Relaxed structures from a DFT study of Ni on Al's site in Al8SbAs7 (F-43m)

They can include metastable forms and reference structures, such as a clean host or a free molecule. Learned potentials proposed many of the starting structures, and made any amorphous part.

A periodic cell (Al63As56NiSb8, atomic moments summing to 0.9 μB), relaxed in r2SCAN:
128
Lattice="-11.485 0 11.485 0 11.485 11.485 -11.485 11.485 0" pbc="T T T"
Sb -5.74 5.746 0.004
As -8.604 8.614 0.014
As -5.729 2.874 2.873
As -8.609 5.754 2.874
As -11.476 8.605 2.893
As -5.741 8.618 2.876
As -8.723 11.445 2.86
As -14.353 11.497 2.889
Al -4.296 4.313 4.311
Al -7.165 7.178 4.315
Al -12.895 12.93 4.306
Al -10.05 10.027 4.354
As -8.606 2.879 5.746
Sb -11.484 5.75 5.739
As -5.727 5.747 5.739
Sb -17.218 11.489 5.741
As -8.629 14.344 5.74
As -14.341 14.363 5.739
As -14.361 8.611 5.751
As -8.594 8.606 5.76
As -11.496 11.478 5.753
Al -7.162 4.321 7.17
Al -9.992 7.247 7.236
Al -4.302 7.18 7.179
Al -12.926 10.054 7.183
Al -10.063 12.909 7.176
Al -15.722 12.986 7.233
Al -12.976 15.741 7.245
Al -7.225 9.991 7.255
As -8.597 0.013 8.595
As -11.478 2.9 8.586
As -5.73 2.885 8.606
As -8.595 5.769 8.593
As -2.854 5.771 8.627
As -11.495 8.615 8.617
As -5.706 8.628 8.631
As -14.365 11.482 8.62
As -8.615 11.492 8.619
As -11.481 14.356 8.618
As -5.751 14.357 8.612
As -8.617 17.22 8.611
Al -10.048 4.353 10.006
Al -7.22 7.246 9.994
Al -9.992 9.989 9.992
Al -18.666 12.943 10.034
Al -12.983 12.98 9.993
Al -15.725 15.746 9.99
Al -12.925 7.178 10.055
Al -15.813 10.061 10.059
Al -4.292 10.074 10.078
Al -7.175 12.918 10.057
Al -10.054 15.795 10.056
Al -12.896 18.674 10.074
As -8.709 2.85 11.404
As -14.356 2.885 11.496
As -11.491 5.742 11.471
As -14.365 8.621 11.478
As -8.613 8.611 11.488
As -17.259 11.492 11.481
Sb -11.483 11.489 11.485
As -5.743 11.495 11.499
As -14.363 14.356 11.491
As -8.611 14.36 11.483
Sb -17.234 17.217 11.493
As -11.477 17.225 11.497
As -14.305 20.146 11.498
Sb -22.817 11.639 11.624
Al -12.884 4.288 12.929
Al -10.06 7.167 12.904
Al -18.682 10.068 12.944
Al -7.176 10.05 12.916
Al -15.814 12.913 12.905
Al -4.299 12.921 12.922
Al -18.78 15.693 12.947
Al -12.921 15.794 12.915
Al -10.051 18.666 12.923
Al -15.725 7.238 12.985
Al -12.981 9.993 12.976
Al -9.989 12.982 12.979
Ni -21.29 13.052 13.021
Al -7.233 15.735 12.985
Al -15.722 18.735 12.974
Al -12.913 21.536 13.023
As -8.63 5.728 14.34
As -11.479 8.614 14.349
As -14.361 11.496 14.347
As -22.933 14.237 14.259
As -17.262 14.341 14.335
As -14.339 5.734 14.356
As -5.748 8.607 14.353
As -8.608 11.486 14.355
As -11.487 14.362 14.355
As -14.369 17.217 14.35
Al -12.973 7.24 15.736
Al -15.722 9.991 15.735
Al -18.776 12.953 15.699
Al -7.229 12.984 15.734
Al -21.492 15.677 15.684
Al -9.986 15.738 15.733
Al -12.994 18.715 15.733
Al -15.734 21.469 15.732
Al -10.05 10.052 15.787
Al -12.919 12.92 15.786
Al -15.826 15.784 15.775
Al -18.669 18.642 15.78
As -14.341 8.623 17.247
As -8.613 8.607 17.213
Sb -17.23 11.488 17.224
As -11.475 11.495 17.215
As -14.371 14.357 17.205
Sb -22.96 17.212 17.215
As -17.237 17.222 17.22
Al -18.669 15.787 18.647
Al -12.895 10.07 18.664
Al -10.049 12.927 18.652
Al -15.717 12.984 18.736
Al -12.997 15.741 18.701
Al -21.474 18.731 18.727
Al -15.804 18.655 18.656
Al -18.717 21.469 18.708
As -14.308 11.494 20.139
As -14.363 17.234 20.095
As -22.96 20.138 20.137
As -17.227 20.098 20.097
Al -12.918 13.028 21.517
Al -15.735 15.735 21.474
Al -18.722 18.72 21.474
Al -21.432 21.53 21.518

A periodic cell (Al31As28NiSb4, charge +2, net moment 1 μB), relaxed in HSE06:
64
Lattice="0 11.485 0 -11.485 0 0 0 0 11.485" pbc="T T T"
As -8.712 2.774 0.035
As -2.894 2.869 0.011
Sb -5.755 5.731 0.006
As -8.617 8.592 0.011
Sb -11.36 0.126 0.159
Al -4.328 1.413 1.434
Al -1.461 4.337 1.382
Al -10.073 7.158 1.434
Al -7.149 10.025 1.382
Al -7.281 4.205 1.454
Al -4.242 7.244 1.457
Al -1.472 10.014 1.532
Ni -9.93 1.556 1.645
As -0.069 2.84 2.837
As -5.745 2.876 2.847
As -8.61 5.742 2.847
As -8.646 11.417 2.837
As -2.885 0.006 2.876
As -2.889 5.733 2.871
As -11.48 8.601 2.876
As -5.753 8.597 2.872
Al -7.276 1.535 4.184
Al -9.952 4.21 4.184
Al -1.512 7.233 4.225
Al -4.253 9.974 4.225
Al -1.467 1.411 4.33
Al -4.33 4.306 4.306
Al -7.181 7.156 4.306
Al -10.075 10.02 4.33
As -2.889 2.874 5.737
As -5.745 5.741 5.737
Sb -0.017 5.723 5.728
As -8.613 8.597 5.737
Sb -5.763 11.469 5.728
As -0.006 11.48 5.73
As -8.622 2.864 5.755
As -2.875 8.611 5.757
Al -10.071 1.415 7.162
Al -4.264 1.518 7.239
Al -1.513 4.243 7.236
Al -7.169 4.317 7.168
Al -9.968 7.222 7.239
Al -4.319 7.167 7.169
Al -7.243 9.973 7.236
Al -1.427 10.059 7.163
As -8.598 0.029 8.6
As -11.458 2.888 8.6
As -5.765 2.874 8.619
As -8.612 5.721 8.619
As -2.865 5.763 8.616
As -5.723 8.621 8.616
As -0.009 8.642 8.636
As -2.845 11.477 8.636
Al -1.472 1.565 9.98
Al -4.26 4.26 9.961
Al -7.226 7.226 9.961
Al -9.921 10.014 9.98
Al -7.19 1.451 10.071
Al -10.035 4.296 10.071
Al -1.429 7.179 10.062
Al -4.307 10.057 10.063
As -5.746 0.004 11.472
As -11.482 5.74 11.472
As -2.837 8.649 11.482

A periodic cell (Al31As28NiSb4, charge +1), relaxed in HSE06:
64
Lattice="0 11.485 0 -11.485 0 0 0 0 11.485" pbc="T T T"
As -2.887 2.859 0.01
As -8.628 8.599 0.011
As -2.825 8.663 0.011
Sb -11.309 0.178 0.181
Al -4.331 1.415 1.437
Al -7.281 4.208 1.438
Al -1.402 4.254 1.405
Al -10.072 7.155 1.437
Al -7.233 10.083 1.409
Ni -9.839 1.628 1.54
Al -4.239 7.247 1.467
Al -1.441 10.044 1.531
As -11.458 2.686 2.845
As -5.769 2.865 2.844
As -8.619 5.721 2.845
As -8.804 0.016 2.858
As -2.867 5.703 2.854
As -5.781 8.619 2.856
As -0.007 8.59 2.883
As -2.894 11.481 2.882
Al -7.302 1.522 4.205
Al -9.96 4.186 4.203
Al -1.519 7.215 4.24
Al -4.269 9.969 4.241
Al -1.464 1.38 4.348
Al -4.334 4.295 4.292
Al -7.188 7.153 4.293
Al -10.108 10.013 4.357
As -2.883 2.872 5.724
As -5.742 5.743 5.726
Sb -0.007 5.71 5.71
As -8.612 8.601 5.729
Sb -5.774 11.479 5.712
As -8.618 2.868 5.768
As -2.881 8.605 5.752
As -0.027 11.459 5.777
Al -10.069 1.418 7.17
Al -4.249 1.501 7.229
Al -1.511 4.247 7.228
Al -7.163 4.322 7.167
Al -9.986 7.236 7.229
Al -4.319 7.168 7.173
Al -7.238 9.976 7.231
Al -1.45 10.038 7.201
As -8.6 0.018 8.595
As -11.47 2.888 8.594
As -5.732 2.883 8.594
As -8.602 5.756 8.592
As -2.863 5.762 8.616
As -5.724 8.624 8.617
As -2.85 -0.001 8.657
As -0.004 8.636 8.656
Al -7.165 1.455 10.02
Al -1.446 1.546 10.015
Al -10.035 4.329 10.014
Al -4.248 4.26 9.98
Al -7.226 7.24 9.981
Al -9.94 10.039 10.014
Al -1.43 7.173 10.078
Al -4.315 10.059 10.079
As -8.678 2.821 11.413
As -5.772 0.012 11.483
As -11.476 5.718 11.481
Sb -5.748 5.739 11.482

A periodic cell (Al31As28NiSb4, charge +1), relaxed in HSE06:
64
Lattice="0 11.485 0 -11.485 0 0 0 0 11.485" pbc="T T T"
As -2.894 2.872 0.013
Sb -5.736 5.751 -0.001
As -8.615 8.593 0.014
As -2.833 8.655 0.009
Sb -11.357 0.131 0.159
Al -4.334 1.415 1.432
Al -7.263 4.227 1.437
Al -1.423 4.279 1.421
Al -10.072 7.154 1.432
Al -7.206 10.059 1.425
Ni -9.832 1.622 1.539
Al -4.235 7.249 1.476
Al -1.46 10.026 1.535
As -0.025 2.748 2.835
As -5.764 2.868 2.845
As -8.618 5.726 2.846
As -2.877 5.715 2.863
As -5.767 8.607 2.864
As -0.008 8.585 2.881
As -8.736 11.439 2.859
As -2.9 11.48 2.881
Al -7.296 1.508 4.193
Al -9.977 4.19 4.189
Al -1.519 7.216 4.242
Al -4.268 9.969 4.242
Al -1.463 1.401 4.33
Al -4.335 4.297 4.296
Al -7.187 7.151 4.298
Al -10.091 10.01 4.345
As -2.883 2.873 5.727
As -5.747 5.737 5.733
Sb -0.009 5.714 5.724
As -8.611 8.599 5.734
Sb -5.771 11.477 5.726
As -8.627 2.86 5.753
As -2.877 8.609 5.763
As -0.016 11.472 5.753
Al -10.07 1.417 7.173
Al -4.247 1.505 7.229
Al -1.512 4.242 7.233
Al -7.174 4.312 7.162
Al -9.983 7.238 7.23
Al -4.322 7.165 7.173
Al -7.244 9.976 7.236
Al -1.435 10.053 7.188
As -8.602 0.019 8.605
As -11.469 2.885 8.602
As -5.739 2.876 8.594
As -8.609 5.751 8.592
As -2.864 5.761 8.617
As -5.725 8.623 8.618
As -0.004 8.64 8.651
As -2.847 11.484 8.652
Al -7.165 1.454 10.035
Al -1.457 1.549 10.017
Al -10.039 4.332 10.027
Al -4.254 4.258 9.972
Al -7.228 7.233 9.973
Al -9.938 10.029 10.016
Al -1.43 7.177 10.075
Al -4.313 10.059 10.076
As -8.638 2.866 11.4
As -5.766 0 11.483
As -0.004 5.726 11.481

A periodic cell (Al31As28NiSb4, charge -1, net moment 2 μB), relaxed in HSE06:
64
Lattice="0 11.485 0 -11.485 0 0 0 0 11.485" pbc="T T T"
As -2.876 2.867 0.005
Sb -5.737 5.75 0.003
As -0.005 5.723 0.001
As -8.62 8.61 0.004
As -2.856 8.63 0
As -5.763 11.482 0.001
Sb -11.386 0.1 0.098
Al -4.322 1.424 1.432
Al -7.258 4.228 1.448
Al -10.062 7.164 1.432
Ni -9.891 1.594 1.51
Al -1.417 4.272 1.46
Al -4.243 7.243 1.488
Al -1.453 10.033 1.469
Al -7.214 10.07 1.46
As -0.007 2.795 2.848
As -8.691 11.479 2.848
As -5.765 2.861 2.862
As -8.626 5.721 2.862
As -2.877 5.73 2.866
As -5.756 8.609 2.866
As -0.004 8.61 2.87
As -2.876 11.482 2.87
Al -7.28 1.453 4.22
Al -10.033 4.207 4.22
Al -1.498 7.226 4.246
Al -4.26 9.988 4.246
Al -1.436 1.439 4.305
Al -4.327 4.296 4.298
Al -7.19 7.159 4.298
Al -10.047 10.05 4.306
Sb -5.746 0.006 5.739
As -8.623 2.863 5.735
As -2.881 2.87 5.734
Sb -11.481 5.74 5.739
As -5.749 5.737 5.734
As -8.616 8.605 5.734
As -2.875 8.611 5.748
As -0.011 11.476 5.742
Al -10.061 1.425 7.172
Al -4.242 1.492 7.236
Al -1.497 4.246 7.23
Al -7.184 4.302 7.164
Al -9.994 7.243 7.236
Al -4.317 7.169 7.173
Al -7.241 9.989 7.23
Al -1.435 10.051 7.183
As -5.739 2.872 8.598
As -0.003 2.869 8.611
As -8.614 5.747 8.598
As -2.872 5.748 8.614
As -5.738 8.614 8.614
As -0.004 8.623 8.63
As -8.617 11.483 8.611
As -2.864 11.482 8.63
Al -7.179 1.448 10.039
Al -1.457 1.471 10.034
Al -4.253 4.246 9.994
Al -10.038 4.308 10.039
Al -7.24 7.233 9.994
Al -10.015 10.03 10.034
Al -1.431 7.17 10.064
Al -4.316 10.055 10.064
As -8.607 2.879 11.413

A periodic cell (Al31As28NiSb4, charge -2, net moment 1 μB), relaxed in HSE06:
64
Lattice="0 11.485 0 -11.485 0 0 0 0 11.485" pbc="T T T"
As -8.671 2.816 0.001
Sb -5.748 5.738 0.011
Sb -11.362 0.125 0.111
Al -4.317 1.427 1.428
Al -7.284 4.202 1.433
Al -10.06 7.169 1.428
Al -1.439 10.047 1.427
Al -1.423 4.288 1.469
Al -4.248 7.239 1.486
Al -7.198 10.063 1.469
Ni -9.906 1.58 1.601
As -0.016 2.839 2.826
As -8.647 11.47 2.826
As -2.861 0.002 2.859
As -5.763 2.862 2.861
As -8.624 5.723 2.861
As -2.884 5.744 2.869
As -5.743 8.602 2.869
As 0.001 8.625 2.859
Al -7.274 1.43 4.211
Al -10.056 4.212 4.211
Al -1.488 7.237 4.238
Al -4.25 9.998 4.238
Al -1.414 1.474 4.277
Al -4.327 4.297 4.298
Al -7.189 7.159 4.298
Al -10.013 10.072 4.277
As -11.484 0.003 5.72
Sb -5.737 0.007 5.744
As -8.626 2.86 5.718
As -2.884 2.869 5.737
Sb -11.479 5.749 5.744
As -5.753 5.733 5.739
As -8.617 8.602 5.737
As -2.87 8.616 5.743
Al -10.059 1.427 7.172
Al -4.247 1.497 7.242
Al -1.495 4.244 7.229
Al -7.194 4.292 7.164
Al -9.989 7.239 7.242
Al -4.316 7.17 7.169
Al -7.242 9.991 7.229
Al -1.423 10.062 7.168
As -5.754 2.863 8.607
As -0.006 2.866 8.616
As -8.623 5.732 8.607
As -2.876 5.745 8.614
As -5.741 8.61 8.614
As -0.003 8.623 8.618
As -8.62 11.48 8.616
As -2.863 11.483 8.618
Al -1.447 1.44 10.043
Al -4.262 4.241 9.994
Al -7.245 7.224 9.995
Al -10.047 10.04 10.043
Al -7.212 1.465 10.076
Al -10.021 4.274 10.076
Al -1.429 7.173 10.056
Al -4.313 10.057 10.056
As -2.87 2.868 11.482
As -0.006 5.729 11.481
As -8.618 8.616 11.482
As -2.865 8.622 11.479
As -5.757 11.48 11.481

A periodic cell (Al31As28NiSb4, charge +3), relaxed in HSE06:
64
Lattice="0 11.485 0 -11.485 0 0 0 0 11.485" pbc="T T T"
As -2.873 2.85 0.024
As -8.641 8.616 0.023
As -2.83 8.661 0.012
Sb -11.261 0.23 0.178
Al -4.331 1.421 1.432
Al -1.411 4.292 1.4
Al -10.069 7.159 1.433
Al -7.199 10.079 1.399
Al -7.32 4.169 1.522
Al -4.233 7.256 1.475
Al -1.443 10.046 1.542
Ni -9.864 1.634 1.593
As -8.717 0.037 2.856
As -2.877 0.021 2.868
As -11.458 2.772 2.862
As -5.734 2.873 2.857
As -2.873 5.704 2.856
As -8.617 5.753 2.857
As -11.469 8.613 2.869
As -5.785 8.618 2.855
Al -7.276 1.567 4.216
Al -9.925 4.214 4.217
Al -1.516 7.256 4.222
Al -4.232 9.974 4.221
Al -1.456 1.403 4.342
Al -4.333 4.315 4.311
Al -7.176 7.157 4.309
Al -10.085 10.037 4.338
As -2.88 2.883 5.724
Sb -0.018 5.719 5.706
As -5.74 5.752 5.741
As -8.608 8.612 5.722
As -2.879 8.611 5.748
Sb -5.773 11.473 5.706
As -8.607 2.883 5.785
As -0.005 11.484 5.751
Al -10.061 1.429 7.162
Al -4.225 1.521 7.249
Al -7.154 4.336 7.182
Al -1.516 4.253 7.245
Al -4.315 7.174 7.172
Al -9.969 7.264 7.248
Al -7.238 9.974 7.246
Al -1.435 10.055 7.165
As -8.615 0.018 8.589
As -11.472 2.876 8.589
As -5.752 2.877 8.617
As -8.615 5.737 8.617
As -2.87 5.769 8.619
As -5.721 8.619 8.618
As -0.022 8.645 8.64
As -2.844 11.469 8.641
Al -7.158 1.396 10.024
Al -1.467 1.554 9.988
Al -10.091 4.328 10.026
Al -4.214 4.253 9.988
Al -7.238 7.275 9.987
Al -9.938 10.021 9.987
Al -1.433 7.185 10.071
Al -4.304 10.056 10.069
As -8.713 2.771 11.429
Sb -5.813 5.679 11.48
As -0.005 5.741 11.481
As -5.748 11.483 11.481

A periodic cell (Al31As28NiSb4, charge +3, net moment 2 μB), relaxed in HSE06:
64
Lattice="0 11.485 0 -11.485 0 0 0 0 11.485" pbc="T T T"
As -8.712 2.779 0.039
As -2.876 2.859 0.026
As -8.631 8.613 0.025
Sb -11.349 0.14 0.162
Al -4.33 1.415 1.435
Al -1.434 4.327 1.378
Al -10.075 7.16 1.436
Al -7.165 10.056 1.378
Al -7.292 4.198 1.482
Al -4.188 7.302 1.472
Al -1.458 10.032 1.537
Ni -9.923 1.567 1.645
As -0.064 2.843 2.846
As -5.741 2.874 2.85
As -8.648 11.427 2.847
As -2.888 0.01 2.872
As -8.616 5.748 2.85
As -2.895 5.708 2.852
As -11.481 8.602 2.873
As -5.782 8.595 2.852
Al -7.277 1.543 4.192
Al -9.947 4.213 4.192
Al -1.513 7.251 4.218
Al -4.237 9.977 4.218
Al -1.466 1.415 4.333
Al -4.344 4.306 4.311
Al -7.185 7.146 4.311
Al -10.075 10.023 4.333
As -0.004 0.001 5.726
As -2.891 2.883 5.735
As -5.742 5.749 5.742
Sb -0.019 5.724 5.729
As -8.607 8.6 5.735
Sb -5.766 11.471 5.728
As -8.619 2.872 5.763
As -2.88 8.61 5.753
Al -10.067 1.423 7.163
Al -4.243 1.523 7.249
Al -1.513 4.245 7.242
Al -7.163 4.327 7.168
Al -9.967 7.247 7.248
Al -4.32 7.17 7.172
Al -7.245 9.977 7.242
Al -1.424 10.066 7.155
As -8.594 0.041 8.604
As -11.449 2.897 8.604
As -5.768 2.887 8.634
As -8.603 5.723 8.633
As -2.858 5.776 8.618
As -5.714 8.631 8.618
As -0.007 8.659 8.636
As -2.83 11.483 8.637
Al -1.46 1.569 9.978
Al -4.199 4.253 9.974
Al -7.236 7.29 9.973
Al -9.922 10.03 9.977
Al -7.185 1.453 10.083
Al -10.037 4.306 10.082
Al -1.413 7.187 10.056
Al -4.304 10.077 10.056
As -5.74 0.007 11.475
Sb -5.78 5.71 11.483
As -11.483 5.75 11.474
As -2.823 8.668 11.464

A periodic cell (Al31As28NiSb4, charge -3), relaxed in HSE06:
64
Lattice="0 11.485 0 -11.485 0 0 0 0 11.485" pbc="T T T"
As -2.852 2.874 0.007
As -8.612 8.633 0.007
Sb -5.79 5.696 0.076
Sb -11.283 0.202 0.21
Al -4.305 1.431 1.432
Al -10.055 7.181 1.432
Al -1.415 10.07 1.403
Al -7.378 4.108 1.486
Al -1.404 4.286 1.494
Al -4.247 7.238 1.481
Al -7.2 10.081 1.494
Ni -9.826 1.659 1.649
As -8.651 0.038 2.803
As -11.448 2.834 2.803
As -2.838 0.011 2.856
As -5.753 2.854 2.874
As -8.631 5.733 2.874
As -2.873 5.759 2.876
As -11.474 8.648 2.856
As -5.727 8.613 2.877
Al -7.294 1.442 4.198
Al -10.043 4.191 4.197
Al -1.469 7.252 4.24
Al -4.232 10.015 4.241
Al -1.384 1.502 4.254
Al -4.319 4.304 4.294
Al -7.181 7.166 4.293
Al -9.983 10.102 4.254
As -11.472 0.014 5.71
As -8.614 2.872 5.734
As -2.874 2.878 5.726
As -5.742 5.743 5.742
As -8.608 8.612 5.726
As -2.86 8.624 5.747
Sb -5.725 0.029 5.762
Sb -11.455 5.761 5.762
Al -10.051 1.434 7.177
Al -1.496 4.246 7.236
Al -7.186 4.3 7.176
Al -4.305 7.18 7.182
Al -7.24 9.989 7.237
Al -1.41 10.076 7.168
Al -4.215 1.516 7.264
Al -9.968 7.271 7.264
As -2.833 0.003 8.638
As -5.741 2.876 8.614
As -0.005 2.868 8.624
As -8.61 5.745 8.615
As -2.874 5.748 8.628
As -5.737 8.611 8.629
As -11.484 8.652 8.637
As -8.617 11.48 8.624
Al -4.265 4.251 10.023
Al -7.235 7.221 10.023
Al -1.408 1.428 10.084
Al -7.217 1.482 10.075
Al -10.004 4.269 10.075
Al -1.421 7.18 10.062
Al -10.058 10.076 10.083
Al -4.306 10.065 10.062
As -5.757 0.006 11.484
As -8.706 2.779 11.48
As -11.48 5.728 11.483
As -2.862 8.624 11.475

A periodic cell (Al31As28NiSb4, charge -3), relaxed in HSE06 with forces of up to 0.15 eV/Å left:
64
Lattice="0 11.485 0 -11.485 0 0 0 0 11.485" pbc="T T T"
As -2.852 2.879 0.009
Sb -5.748 5.738 0.026
As -8.607 8.633 0.009
As -2.857 8.628 0
Sb -11.357 0.128 0.125
Al -4.3 1.439 1.44
Al -10.047 7.186 1.44
Al -1.44 10.045 1.445
Al -7.296 4.19 1.454
Al -1.422 4.298 1.487
Al -4.236 7.25 1.5
Al -7.188 10.063 1.487
Ni -9.877 1.608 1.618
As -0.005 2.852 2.834
As -8.633 11.481 2.834
As -2.849 0.015 2.868
As -5.753 2.861 2.867
As -8.624 5.733 2.867
As -2.876 5.754 2.88
As -11.47 8.637 2.868
As -5.732 8.609 2.88
Al -7.266 1.441 4.22
Al -10.045 4.22 4.22
Al -1.483 7.252 4.241
Al -4.233 10.002 4.241
Al -1.412 1.489 4.282
Al -4.317 4.295 4.295
Al -7.19 7.169 4.295
Al -9.996 10.074 4.282
As -11.478 0.007 5.729
As -8.616 2.87 5.725
As -2.879 2.879 5.735
As -5.738 5.747 5.746
As -8.606 8.607 5.735
As -2.857 8.628 5.749
Sb -5.726 0.011 5.764
Sb -11.474 5.76 5.764
Al -10.044 1.441 7.184
Al -1.5 4.238 7.249
Al -7.193 4.293 7.176
Al -4.295 7.19 7.192
Al -7.247 9.986 7.249
Al -1.424 10.062 7.189
Al -4.226 1.517 7.262
Al -9.968 7.26 7.262
As -8.611 0.009 8.626
As -2.847 0.011 8.629
As -11.476 2.874 8.626
As -5.742 2.881 8.611
As -8.605 5.743 8.611
As -2.866 5.756 8.626
As -11.475 8.639 8.628
As -5.729 8.62 8.626
Al -4.245 4.242 10.001
Al -7.244 7.24 10.002
Al -7.204 1.482 10.069
Al -1.437 1.456 10.051
Al -10.003 4.281 10.069
Al -1.428 7.193 10.056
Al -10.03 10.048 10.051
Al -4.293 10.057 10.056
As -5.746 0.004 11.483
As -8.665 2.82 11.48
As -11.481 5.739 11.483

A periodic cell (Al31As28NiSb4, charge +1, net moment 2 μB), relaxed in HSE06:
64
Lattice="0 11.485 0 -11.485 0 0 0 0 11.485" pbc="T T T"
As -8.715 2.772 0.026
As -2.896 2.878 0.005
Sb -5.757 5.729 0.001
As -8.608 8.59 0.005
Sb -11.379 0.107 0.115
Al -4.325 1.419 1.429
Al -1.464 4.337 1.399
Al -10.067 7.161 1.429
Al -7.149 10.022 1.399
Al -7.282 4.204 1.451
Al -4.248 7.238 1.47
Al -1.471 10.015 1.527
Ni -9.946 1.541 1.641
As -0.069 2.839 2.822
As -5.751 2.872 2.847
As -8.615 5.735 2.847
As -8.647 11.418 2.822
As -2.885 0.006 2.875
As -2.888 5.741 2.874
As -11.48 8.601 2.875
As -5.745 8.598 2.874
Al -7.269 1.511 4.197
Al -9.975 4.217 4.197
Al -1.507 7.236 4.244
Al -4.25 9.979 4.244
Al -1.46 1.422 4.321
Al -4.331 4.305 4.303
Al -7.181 7.155 4.303
Al -10.064 10.026 4.321
As -8.625 2.861 5.734
As -2.889 2.875 5.737
As -5.747 5.739 5.738
Sb -0.009 5.727 5.723
As -8.611 8.598 5.737
Sb -5.759 11.478 5.723
As -0.003 11.483 5.728
As -2.869 8.617 5.759
Al -10.065 1.421 7.162
Al -4.258 1.51 7.244
Al -7.178 4.308 7.163
Al -1.507 4.25 7.231
Al -9.976 7.228 7.244
Al -4.316 7.17 7.17
Al -7.236 9.979 7.231
Al -1.423 10.063 7.172
As -8.598 0.021 8.595
As -2.841 0.001 8.64
As -11.465 2.888 8.595
As -5.764 2.872 8.613
As -8.614 5.723 8.613
As -2.868 5.761 8.614
As -5.726 8.618 8.614
As 0 8.645 8.64
Al -1.463 1.564 10.007
Al -4.264 4.26 9.972
Al -7.226 7.222 9.972
Al -9.923 10.023 10.007
Al -7.194 1.45 10.068
Al -10.037 4.292 10.068
Al -1.428 7.181 10.06
Al -4.305 10.058 10.06
As -5.747 0.002 11.472
As 0.001 5.739 11.472
As -2.843 8.643 11.483

A periodic cell (Al31As28NiSb4, net moment 3 μB), relaxed in HSE06:
64
Lattice="0 11.485 0 -11.485 0 0 0 0 11.485" pbc="T T T"
Sb -11.446 0.04 0.035
As -8.682 2.804 0.039
As -2.878 2.872 0.005
Sb -5.753 5.733 0.004
As -8.614 8.608 0.005
Al -4.319 1.426 1.431
Al -1.425 4.301 1.425
Al -10.06 7.167 1.431
Al -7.186 10.061 1.425
Ni -10.003 1.483 1.533
Al -7.27 4.217 1.463
Al -4.254 7.232 1.482
Al -1.485 10.001 1.495
As -8.647 0.009 2.849
As -11.477 2.839 2.849
As -2.872 0.007 2.869
As -5.743 2.876 2.859
As -8.61 5.743 2.859
As -2.871 5.734 2.867
As -11.479 8.614 2.869
As -5.752 8.615 2.867
Al -7.253 1.504 4.227
Al -9.982 4.233 4.227
Al -1.495 7.236 4.243
Al -4.25 9.991 4.243
Al -1.433 1.436 4.307
Al -4.317 4.307 4.305
Al -7.179 7.169 4.305
Al -10.05 10.053 4.307
Sb -5.749 0.001 5.731
As -8.615 2.871 5.747
As -2.877 2.872 5.736
As -5.745 5.741 5.737
Sb -0.001 5.737 5.731
As -8.614 8.609 5.736
As -2.872 8.614 5.746
As -0.003 11.483 5.735
Al -10.059 1.427 7.169
Al -4.257 1.502 7.239
Al -1.497 4.249 7.231
Al -7.175 4.311 7.175
Al -9.984 7.229 7.239
Al -4.315 7.171 7.171
Al -7.237 9.989 7.231
Al -1.431 10.056 7.169
As -8.606 0.014 8.606
As -11.472 2.88 8.606
As -5.757 2.87 8.619
As -8.616 5.729 8.619
As -2.872 5.75 8.612
As -5.736 8.614 8.612
As -0.007 8.622 8.621
As -2.864 11.479 8.621
Al -1.483 1.519 9.993
Al -4.258 4.253 9.989
Al -7.233 7.228 9.989
Al -9.967 10.004 9.993
Al -7.201 1.452 10.075
Al -10.034 4.285 10.075
Al -1.432 7.171 10.058
Al -4.316 10.054 10.058
As -5.75 0.004 11.479
As -11.482 5.736 11.479
As -2.866 8.62 11.478

A periodic cell (Al31As28NiSb4, net moment 1 μB), relaxed in HSE06:
64
Lattice="0 11.485 0 -11.485 0 0 0 0 11.485" pbc="T T T"
As -5.765 0.001 0.001
As -2.897 2.891 0.006
As 0 5.721 0.001
As -8.595 8.589 0.006
As -2.839 8.647 0.012
Sb -11.387 0.099 0.114
Al -4.324 1.423 1.427
Al -7.265 4.221 1.44
Al -1.435 4.293 1.449
Al -10.064 7.163 1.427
Al -7.193 10.051 1.449
Ni -9.873 1.613 1.528
Al -4.242 7.244 1.491
Al -1.465 10.021 1.535
As -0.048 2.76 2.812
As -5.77 2.855 2.848
As -8.631 5.716 2.848
As -8.726 11.438 2.812
As -2.887 5.729 2.872
As -5.758 8.599 2.872
As -0.003 8.587 2.888
As -2.899 11.483 2.888
Al -7.296 1.467 4.195
Al -10.019 4.19 4.195
Al -1.451 1.422 4.318
Al -4.337 4.294 4.3
Al -7.192 7.15 4.3
Al -1.512 7.22 4.259
Al -10.064 10.036 4.318
Al -4.266 9.974 4.259
Sb -5.764 -0.001 5.731
As -8.631 2.855 5.726
As -2.882 2.868 5.73
As -5.745 5.742 5.735
Sb -0.002 5.722 5.731
As -8.619 8.604 5.73
As -0.011 11.475 5.745
As -2.865 8.621 5.766
Al -10.063 1.423 7.167
Al -4.242 1.502 7.236
Al -1.508 4.246 7.23
Al -7.182 4.304 7.152
Al -9.984 7.244 7.236
Al -4.314 7.173 7.175
Al -7.24 9.978 7.23
Al -1.425 10.061 7.195
As -8.599 0.014 8.6
As -11.472 2.887 8.6
As -5.742 2.873 8.588
As -8.613 5.744 8.588
As -2.862 5.762 8.616
As -5.724 8.624 8.616
As -2.846 0.007 8.657
As -11.48 8.64 8.657
Al -7.167 1.453 10.034
Al -1.455 1.552 10.038
Al -10.033 4.319 10.034
Al -4.261 4.26 9.976
Al -7.226 7.225 9.976
Al -9.934 10.031 10.038
Al -1.427 7.174 10.076
Al -4.312 10.059 10.077
As -8.628 2.858 11.398
Sb -5.737 5.749 11.484
